DFT results

Compound & Space group & System & Functional & Remark & Result \\
\hline
4H-aluminum nitride & #186 & (11-20) surface, AlN termination above AlN & DFT-r2SCAN & - & position of filled surface states above the valence band edge 0.40 eV; depth of empty surface states below the conduction band minimum 0.76 eV; average surface stress (f$_{xx}$ + f$_{yy}$)/2 (positive in tension) -0.8 N/m \\
Gd2OSe2 & Pnma & (001) surface, ending in Se over Gd, Gd, O, Se and Se & DFT-r2SCAN & - & position of filled surface states above the valence band edge 0.43 eV; average surface stress (f$_{xx}$ + f$_{yy}$)/2 (positive in tension) -0.2 N/m \\
Ba5Er2Al2ZrO13 & P63/mmc & (0001) surface, ending in half a plane of BaO over Al & DFT-r2SCAN & 4f levels left out & position of filled surface states above the valence band edge 0.49 eV; average surface stress (f$_{xx}$ + f$_{yy}$)/2 (positive in tension) 0.0 N/m \\
calcium magnesium metasilicate (CaMgSi$_{2}$O$_{6}$) & #15 & (010) surface, Mg termination above 2 O & DFT-r2SCAN & - & position of filled surface states above the valence band edge 0.72 eV; average surface stress (f$_{xx}$ + f$_{yy}$)/2 (positive in tension) 0.8 N/m \\